Simulation summary

| Crystal | Space group | Theory | Remark | Result |
|---|---|---|---|---|
| Hf2Sc2O5Se2 | I4/mmm, #139 | r2SCAN | - | hole eff. mass (directional harmonic avg.) 0.544 m₀ |
| Al2Na6AsP3 | Cm, #8 | r2SCAN | doubtful | hole eff. mass (directional harmonic avg.) 1.572 m₀ |
| Zn2CaSr3N3Cl3 | Cm, #8 | PBEsol | doubtful | hole eff. mass (directional harmonic avg.) 1.054 m₀ |
| InCdTlBr6 | P312, #149 | PBEsol | - | hole eff. mass (directional harmonic avg.) 0.706 m₀; Hill-averaged shear modulus GH 6.37 GPa; polycrystalline Young's modulus (Hill) 17.08 GPa; single-crystal elastic constant C11 35.83 GPa; single-crystal elastic constant C12 19.92 GPa; single-crystal elastic constant C13 13.30 GPa |
| InSeS | P21/c | LDA | - | hole eff. mass (directional harmonic avg.) 0.725 m₀ |
| Zn4Se2STe | Pm, #6 | BEEF-vdW | doubtful: it relaxed to a cell whose proportions differ from the given one's by over 8% | hole eff. mass (directional harmonic avg.) 0.506 m₀; Hill-averaged shear modulus GH 9.87 GPa; polycrystalline Young's modulus (Hill) 23.69 GPa; maximum zone-centre phonon frequency ω_max of the modelled cell 277.3 cm⁻¹; enthalpy of mixing ΔH_mix from the Pmm2 end members Zn4Se3Te and Zn4S3Te 3.012 meV atom⁻¹; Hill-averaged Poisson ratio 0.200 |
| GaInCu2S4 | I-42m, #121 | PBEsol | doubtful: the gap is so narrow that the bands may be inverted | hole eff. mass (directional harmonic avg.) 0.178 m₀ |
| CdGaAlSeS2Te | P1 | HISS | doubtful | hole eff. mass (directional harmonic avg.) 0.958 m₀ |
| Nb2LuYO8 | I-4, #82 | r2SCAN | - | hole eff. mass (directional harmonic avg.) 2.065 m₀ |
| Cs2NaInBr2Cl4 | I4/mmm | PBEsol | doubtful | hole eff. mass (directional harmonic avg.) 1.351 m₀ |
| Zn6SeTe5 | P3m1, #156 | r2SCAN | - | hole eff. mass (directional harmonic avg.) 0.283 m₀ |
| Ca4AsPF2 | Pmm2 | r2SCAN+D4 | - | hole eff. mass (directional harmonic avg.) 0.381 m₀; maximum zone-centre phonon frequency ω_max of the modelled cell 342.8 cm⁻¹; enthalpy of mixing ΔH_mix from the Pmmn end members Ca2PF and Ca2AsF 1.684 meV atom⁻¹ |
| SnBr2I2 | C2/c, #15 | HSE06+D3(BJ) | doubtful | hole eff. mass (directional harmonic avg.) 1.825 m₀ |
| AlMgTlCl6 | P312, #149 | LDA | - | hole eff. mass (directional harmonic avg.) 0.641 m₀ |
| AlGa2Y2Sb5 | R3m, #160 | PBEsol | - | hole eff. mass (directional harmonic avg.) 0.206 m₀ |
| CuNb2O6 | P-1 | r2SCAN | not the ground state | hole eff. mass (directional harmonic avg.) 1.262 m₀; Hill-averaged shear modulus GH 52.81 GPa; polycrystalline Young's modulus (Hill) 136.6 GPa; maximum zone-centre phonon frequency ω_max of the modelled cell 866.5 cm⁻¹; highest spin moment of any atom 0.692 μ_B; Hill-averaged Poisson ratio 0.294 |